DFT results

At the transition-state theory on rev-vdW-DF2//r2SCAN+rVV10 level, the reaction MoF6 → MoF4* + F* + F* at a full inhibitor layer of trimethoxy(propyl)silane (bound by Si(nPr)(OMe)3 → SiC5H13O2* + CH2O* + ½ H2; 2.0 per nm²) on Mo (110), bare (surface cell area 1.54 nm², p = 10 Pa) (remark: not checked against measurements; from a constrained structure, not a true saddle; the adsorbed precursor is ionized, so this holds only at about one per cell; the inhibitors move aside, over an unknown barrier; the rate leaves out the wait in a deeper state, so may be far too fast; the top may be a constrained point on the way into the layer; with estimated vibrations) shows a log10(net TOF / s⁻¹) at 250 °C, without competing reactions of 4.2, a log10(net TOF / s⁻¹) at 400 °C, without competing reactions of 4.1 and a log10(net TOF / s⁻¹) at 550 °C, without competing reactions of 3.8.